DFT results

## zinc-blende gallium monophosphide, Vac_P, charge 0, spin 1/2, about Cs symmetry, nucleus: P with 4 Ga at 2.35 to 2.38 Å, 4.57 Å from the atom with the most spin, mean of 2 alike
PBEsol on HSE06 geometries results
remark: this charge is never the stable one; the isotropic part lacks core polarization; in a test radical the isotropic part was over 25% off the all-electron value
isotropic ³¹P hyperfine coupling constant: 97.5 MHz
b(³¹P) (A∥ = a + 2b): 11.9 MHz